{"formula": "trigonal InGa₂P₂Sb", "sg": "P3m1", "xc": "PBE", "volume [Å³/atom]": 26}
{"formula": "NaCrO2", "sg": "R-3m", "xc": "MACE-MPA-0 (machine-learned potential)", "volume [Å³/atom]": 13}